Task: estimate the GGA-PBE result for a (111) film of Fe3Ga (about 8 Å thick, with Mn for the outermost Fe).
Answer: workfunction 4.40 eV

Q: What does GGA-PBE give for the delafossite copper indium oxide (10-10) surface (5.8-Å-thick slab)?
A: The workfunction is 5.52 eV.

Q: What does revPBE give for the orthorhombic TiMo (010) surface (Cmmm, #65) (9.2-Å-thick slab)?
A: The workfunction is 4.01 eV.

Task: estimate the r²SCAN result for the (100) surface of LaNi2Ge2 (I4/mmm) (6.2 Å film).
Answer: workfunction 3.84 eV

Q: What does LDA give for the Sb_S defect in a sheet of germanium monosulfide (GeS) (doped with 6.25% antimony)?
A: The workfunction is 4.95 eV.

Task: estimate the r²SCAN result for the zirconium carbosulfide MAX phase (11-20) surface (5.1-Å-thick slab).
Answer: workfunction 3.25 eV

Q: What does r²SCAN give for a (100) film of CoGe (about 11 Å thick, with Pt for the outermost Co)?
A: The workfunction is 5.11 eV.

Q: What does LDA give for the hexagonal RhCo (11-20) surface (P-6m2, #187) (7.9-Å-thick slab)?
A: The workfunction is 4.79 eV.

Q: What does vdW-DF-C09 give for a slab model of the (0001) surface of cobalt (Co) (thickness ≈ 14 Å, Ni substituted for the outermost Co)?
A: The workfunction is 4.80 eV.

Experimentally, TaB (Cmcm) has a work function of 2.89 eV.
Q: What does GGA-PBE give for the (001) surface of TaB (Fm-3m) (13.8 Å film)?
A: The workfunction is 4.86 eV.

Task: estimate the r²SCAN result for a (110) film of TiAl (about 8 Å thick ({100} on the underlying cubic axes), with Ga for the outermost Al) (remark: doubtful).
Answer: workfunction 4.02 eV

Q: What does GGA-PBEsol give for the trigonal PbSiGe2 (11-20) surface (P3m1, #156) (6.3-Å-thick slab)?
A: The workfunction is 4.89 eV.